DFT results

compound  symmetry  functional  remark  excess enthalpy over a mechanical mixture of R3c LiNbO3 and R3c LiTaO3 [meV per atom]
Li4TaNb3O12  R3, No. 146  GGA-PBE  doubtful: it includes the strain energy of another functional's geometry  1.698
Li2TaNbO6  R3  GGA-PBEsol  doubtful: it includes the strain energy of another functional's geometry  1.567
Li4Ta3NbO12  R3, No. 146  optB88-vdW  doubtful: it includes the strain energy of another functional's geometry  0.932